Computed values

HSE12s+SOC run on Ta2AlC MAX phase finished: theoretical VBM–CBM gap = 0.00 eV [observed: band gap 0 eV (211 MAX phase, a metal, no gap)]
TM run on BaSrLaFeO6 (F-43m) (remark: not the ground state) finished: enthalpy of formation = -2.51 eV atom⁻¹
LDA run on Zr4N3 (R3m), -0.8% biaxial strain parallel to (0001) finished: E(ε) − E(0) = 2.121 meV atom⁻¹, average in-plane stress (tensile positive) = -3.678 GPa
r2SCAN+D3(BJ) run on HfTiSSe3 (Pm), +1.5% shear strain between [010] and [100] finished: E(ε) − E(0) = 0.203 meV atom⁻¹, tangential stress = 0.194 GPa
MACE-MPA-0 (machine-learned potential) run on RhCoCdAl (F-43m) (remark: without LO-TO splitting) finished: maximum zone-center phonon frequency (no LO-TO splitting) = 247 cm⁻¹
WC run on In2NbVO8 (P2), cell parameters taken from In2TaNbO8 (remark: doubtful) finished: orientationally averaged effective hole mass (harmonic average) = 3.259 mₑ
r²SCAN run on Sc4GeTe3 (Pm-3m), Immm order with 50% unlike pairs finished: enthalpy of formation = -1.20 eV atom⁻¹
r2SCAN+D3(BJ)+SOC run on β-O (R-3m), at 1 GPa finished: net magnetic moment μ = 1.00 μB per atom
PBEsol run on FePdPtAu5 (Pmm2) (remark: not the ground state) finished: enthalpy of formation = 0.06 eV atom⁻¹
LDA (VWN) run on TiCoCu (I4mm), +2.4% biaxial strain parallel to (001) finished: net magnetic moment μ = 0.11 μB per atom
PBEsol+D3(BJ) run on zincblende MgSe, shear strain of +2.25% between the [001] and [110] directions finished: orientationally averaged effective hole mass (harmonic average) = 0.527 mₑ, E(ε) − E(0) = 0.873 meV atom⁻¹, tangential stress = 0.490 GPa
rev-vdW-DF2 run on TaNbS4 (P1) finished: theoretical VBM–CBM gap = 0.00 eV